Simulation summary

Formula	Symmetry	Functional	Remark	DOS within ~0.4 eV of E_F [states/eV per atom]
CeFeGe3	Fmm2	DFT-LDA	doubtful: the average over energy may be far from the value at the Fermi level itself, and can even change the other way	1.759